crystal  space group  theory  calculated band-gap energy [eV]
Li<sub>2</sub>SCl<sub>6</sub>  P4<sub>2</sub>/mnm, No. 136  hybrid DFT (HSE06)  2.91
PdTlBr<sub>3</sub>  R-3c, No. 167  r²SCAN+rVV10  0.00